First-principles data

[r²SCAN+rVV10] rock-salt HoS(100)/cubic MgAl2O4(110) (remark: this method failed a lab check: work of separation): work of separation = 1.43 J/m²
[DFT-HSE06] I-42d CuAlSe2(110) on P-4m2 AlGaAs2(100) [zincblende (110)] (remark: not checked against measurements): valence offset (film less substrate) = -0.48 eV, conduction offset (film less substrate) = 0.06 eV
[DFT-r2SCAN] Be4B/SiGe(110): interface energy = 1.29 J/m²
[DFT-r2SCAN] MoNi4 on SiGe(110): interface energy = -0.78 J/m²
[r²SCAN+rVV10] Pnma CoB(110) on Ima2 Ba2In2O5(100) (remark: this method failed a lab check: work of separation): work of separation = 2.88 J/m²
[r²SCAN+rVV10] orthorhombic YAlO3(001)/rutile IrO2(100) (remark: an idealized interface; this method failed its lab check): inverse interface capacitance with relaxed ions = 1.4 m²/F, added equivalent oxide thickness with relaxed ions = 0.5 Å
[r²SCAN+rVV10] tetragonal Nb5Si3(110)/cubic InP(110) (remark: this method failed a lab check: work of separation): work of separation = 2.52 J/m²
[DFT-r2SCAN] crystalline Hf3ZrN4 on amorphous ZrO2 with 2 O/nm² between them (remark: a learned potential made the glass; this method failed its lab check): effective work function = 3.668 eV
[r²SCAN+rVV10] Fd-3m C(111) on Fm-3m CoSi2(111) (remark: this method missed its lab check): electronic permittivity of the film along the normal = 5.93
[r²SCAN+rVV10 with HSE06 band edges] rhombohedral YOF(0001)/orthorhombic PtF4(110) heterojunction: valence offset (film less substrate) = 0.58 eV, conduction offset (film less substrate) = 3.94 eV
[r²SCAN+rVV10] Pb(001)/CaF2(110) (fluorite structure) stack (remark: this method failed a lab check: a work of adhesion's change between two substrates): work of separation = 0.30 J/m², work of adhesion (at most twice the metal's surface energy) = 0.30 J/m², contact angle = 112 degrees
[r²SCAN+rVV10] Co(0001)/LiF(001) (rock salt structure) stack: spacing = 2.78 Å
[r²SCAN+rVV10 with HSE06 band edges] orthorhombic CaCl2(010)/cubic Y2O3(110) heterojunction: valence offset (film less substrate) = -0.38 eV, conduction offset (film less substrate) = 0.99 eV
[r²SCAN with HSE06 band edges] Nb3Ge/β-Ga2O3(001) (remark: this method failed its lab check): electron barrier = 0.07 eV, hole barrier = 4.12 eV
[r²SCAN+rVV10 with HSE06 band edges] Rh(111)/GaPO4(01−12) (berlinite structure) stack: electron barrier = 2.49 eV
[r²SCAN+rVV10 with HSE06 band edges] hexagonal MoTe2(0001)/orthorhombic As2SO6(001) heterojunction: valence offset (film less substrate) = 2.85 eV, conduction offset (film less substrate) = -1.66 eV
[r²SCAN+rVV10] cubic ZrO2(111)/orthorhombic BaCO3(001): work of separation = 0.34 J/m², shortest distance across = 2.68 Å, interface dipole = 0.62 eV
[DFT-r2SCAN] Pd/AlGaN2(10-10): interface energy = 1.41 J/m²
[dielectric-dependent PBE0] a-Ta0.6Al0.4O2.1 gate dielectric on 4H-SiC (remark: a learned potential made the glass): calculated insulator gap = 6.367 eV
[r²SCAN+rVV10] pyrite-type PdAs2(100)/delafossite CuCrO2(1-102) (remark: this method failed a lab check: work of separation): work of separation = 1.10 J/m²
[r²SCAN with HSE06 band edges] Eu/GaN(000-1) (remark: this method failed its lab check): electron barrier = 0.98 eV, hole barrier = 2.17 eV
[r²SCAN+rVV10 with HSE06 band edges] orthorhombic Si2N2O(100)/orthorhombic TaVO5(100) heterojunction: valence offset (film less substrate) = 0.31 eV, conduction offset (film less substrate) = 3.47 eV
[r²SCAN+rVV10 with HSE06 band edges] Pmc21 AlGaN2(100) [wurtzite (11-20)] on P-43m Cu3NbS4(110): valence offset (film less substrate) = -0.73 eV, conduction offset (film less substrate) = 1.08 eV
[r²SCAN+rVV10] Fe(110)/SrSnO3(001) (orthorhombic perovskite structure) stack (remark: the interface didn't stay intact; this method failed a lab check: a work of adhesion's change between two substrates): work of separation = 2.66 J/m², work of adhesion (at most twice the metal's surface energy) = 2.66 J/m², contact angle = 94 degrees
[r²SCAN with HSE06 band edges] RhGe on AlGaN2(10-10) (remark: this method failed its lab check): electron barrier = 1.50 eV, hole barrier = 2.68 eV
[r²SCAN with HSE06 band edges] Ta5Si3 on Si(001), with segregated Ge (remark: this method failed its lab check): electron barrier = 0.50 eV, hole barrier = 0.62 eV
[r²SCAN+rVV10] bcc Ta(111)/α-B6O(0001) (remark: this method failed a lab check: work of separation): work of separation = 4.10 J/m²
[r²SCAN+rVV10] P-4m2 AlInAs2(112) [zincblende (110)] on F-43m AlAs(110) (remark: not checked against measurements): valence offset (film less substrate) = 0.39 eV, conduction offset (film less substrate) = -0.16 eV
[r²SCAN+rVV10] orthorhombic ScAlO3(100)/cubic BaSnO3(110): work of separation = 2.15 J/m², shortest distance across = 1.79 Å, interface dipole = 0.65 eV
[r²SCAN+rVV10 with HSE06 band edges] CuPd(110)/AlF3(10−10) (rhombohedral trifluoride structure) stack: electron barrier = 2.72 eV
[r²SCAN+rVV10] orthorhombic Sr2SnS4(100)/hexagonal CdSe(10-10): work of separation = 0.40 J/m², shortest distance across = 2.55 Å, interface dipole = -0.97 eV
[r²SCAN+rVV10] Fm-3m PrH2(111) on P213 RuSi(100): shortest distance across = 1.70 Å, interface dipole = -1.82 eV